DFT results

According to HSE06 hybrid DFT, a pair made of a Sc atom occupying a Zr lattice site and an interstitial H atom in monoclinic ZrO$_2$ (P2$_1$/c, #14) (charge -1, spin 1/2, about C1 symmetry, nucleus: Zr with 7 O at 2.04 to 2.29 Å, 3.39 Å from the atom with the most spin) (remark: not checked against measurements; this charge is never the stable one) has a quadrupole coupling eQVzz/h of ⁹¹Zr of -21.1 MHz and a field-gradient asymmetry η of 0.35. According to HSE06 hybrid DFT, interstitial H next to interstitial H in alpha-quartz GeO2 (P3121) (charge +1, spin 1/2, about C1 symmetry, nucleus: Ge with 4 O at 1.74 to 2.19 Å, with the most spin) (remark: this charge is never the stable one; the isotropic part lacks core polarization) has an isotropic ⁷³Ge hyperfine coupling a of -904 MHz and an axial ⁷³Ge hyperfine coupling b (A∥ = a + 2b) of -14.4 MHz. According to HSE06 ΔSCF on r²SCAN+rVV10 geometries, a surface Ge atom (bonded to Si and 2 Ge, and to Si of the adsorbate; 0.4 Å below the adsorbate-free surface's top heavy atom) beside intact adsorbed Si2Cl6 on p(2×2) asymmetric-dimer phase of clean Si$_{0.5}$Ge$_{0.5}$(100) (coverage 0.82 × 10¹⁴ cm⁻²) (remark: its lab check passed, but had no case like this; one random arrangement of the alloy; a 3p hole stands in for the 3d one; at best metastable, as a reacted form is lower) has a core-level Ge 3d5/2 binding energy (from the vacuum level of the adsorbate-free surface, calibrated to one measured line) of 34.08 eV and a core-level Ge 3d5/2 binding-energy shift (relative to the substrate's own line) of 0.14 eV. According to LAK on r²SCAN geometries, an O atom (bonded to 1 In, 2 Ga and 1 Zn at 1.86 to 2.33 Å) in amorphous indium gallium zinc oxide with an atomic ratio of In:Ga:Zn = 1:1:2 (defect-free quenched configuration #7) (remark: such values missed their lab check; a learned potential made the glass) has a quadrupole coupling C_Q of ¹⁷O of 2.94 MHz.